Calculated properties

With GGA-PBEsol, we obtain for the AlY4Zn (101) surface [P4/mmm, no. 123] (10.1 Å film) a work function of 3.0 eV.
Calculations on the (100) surface of RuSn2 [I4/mcm] (6.4 Å film) with r2SCAN+SOC yield a surface energy of 0.9 J/m2.
Calculations on Ag2As2Cs3K [Pm, no. 6] with HSE yield a density of 4.612 g/cm³, a mean distance to the nearest neighbour of 3.111 Å, a lattice constant a of 6.722 Å, a lattice constant b of 6.414 Å, a lattice constant c of 6.992 Å and a β of the conventional cell of 106.3 °.
Calculations on V_Co× in B2CaCo3 [P6/mmm, no. 191] (36-atom cell, from the pure elements) with r2SCAN+rVV10 yield a defect formation energy of 2.2 eV.
Calculations on Mo6Nb2Ti [P-1, no. 2] with LDA yield a density of states within about 0.2 eV of the Fermi level of 0.660 states/eV per atom.
With HSE, we obtain for the Ga2MoTi3 (110) surface [P4/mmm, no. 123] (6.8 Å film) (remark: doubtful: it includes the strain energy of another functional's geometry) a surface energy of 2.1 J/m2.
With HSEsol, we obtain for the Rh6ScZr5 (010) surface [Cmmm, no. 65] (13.8 Å film) a work function of 4.1 eV.
With PBEsol+D3, we obtain for a 2D slab of AlGaS3 [Cmc21, no. 36] (2 layers) an ionization energy of 6.5 eV.
Calculations on MoS3Te9W5 [P3, no. 143] (close pair) with rVV10 yield an interaction energy of the pair (negative for attraction) of 0.008 eV.
With BEEF-vdW, we obtain for Zr_Ti in Nb2Ti [I4/mmm, no. 139] (1 in 9) a substitution energy of 0.1 eV.
With GGA-PBEsol, we obtain for Y_Zr (site 2 of 3) in As2Sb2TiZr3 [P3m1, no. 156] (1 in 12) a substitution energy of -0.3 eV.
With HSE, we obtain for the MgPbSe2 (100) surface [C2/m, no. 12] (16.2 Å film) an ionization energy of 4.7 eV.
With PBEsol+D3(BJ), we obtain for the (111) surface of Sr [Im-3m] (13.5 Å film) a density of states within about 0.2 eV of the Fermi level of 1.540 states/eV per atom.
Calculations on Cu2MgS2SiTe2 [Fmm2, no. 42] with PBEsol+D3(BJ) yield a mean electron mass of 0.30 m_e.
With r2SCAN+SOC, we obtain for the Ba3Cu2Pd2 (010) surface [C2/m, no. 12] (10.9 Å film) a density of states within about 0.2 eV of the Fermi level of 0.495 states/eV per atom.
With DD-r2SCANH, we obtain for B3Be3F4NaO9Sr3 [R3m, no. 160] a calculated widest gap near the Fermi level of 9.245 eV and a calculated gap between filled and empty levels of 9.245 eV.
With r²SCAN, we obtain for kesterite CZGSe a mean electron mass of 0.06 m_e.
With SevenNet-l3i5+D3(BJ) (machine-learned potential), we obtain for Hg substituting for Zn in SrZn2O3 [Immm] (1 in 18) a substitution energy of 3.1 eV.
Calculations on a neutral As vacancy (site 2 of 2) in Sr3Ga2As4 [C2/c] (36-atom cell) with GGA-PBEsol (remark: doubtful: the moment doesn't fit the electron count, so bands are partly filled on this k-mesh) yield a net spin moment of the cell of 0.610 μB and a largest spin moment on one atom of 0.060 μB.
Calculations on a 2D slab of H2HfSe [R-3m, no. 166] (2 layers) with TASK yield an ionization energy of 5.9 eV.
With r²SCAN, we obtain for the (001) surface of SrLaCo [Cmcm] (9.8 Å film) a density of states within about 0.2 eV of the Fermi level of 0.899 states/eV per atom.
With r2SCAN+SOC, we obtain for Hf_Ga× (next to 8 Ga and 4 Hf) in Ga6HfMo [P4/mmm, no. 123] (32-atom cell) a density of states within about 0.4 eV of the Fermi level of 0.381 states/eV per atom.
With GGA-PBEsol, we obtain for the Al4IrNi2Ru (11-20) surface [R-3m, no. 166] (4.1 Å film) a work function of 4.8 eV.
With r²SCAN, we obtain for a neutral Pt vacancy (site 3 of 7) in Pt11In5 [P2/m] (32-atom cell, Pt-rich) a defect formation energy of 1.0 eV.